The recoil ejection of H from the surface of clean Si(100)-p(2×2) buckled-dimer surface after addition of 1.7 HBr per nm² (H atom 0.64 Å below the topmost atom, with 1 H-Si bond to the surface, recoil along the outward surface normal, 1.18 nm² cell, 0 K) was studied in r²SCAN, where its bond length d_H–Si to the substrate before the impulse equals 1.49 Å and its atoms-in-molecules (AIM) charge on the kicked H before the impulse equals -0.60 e.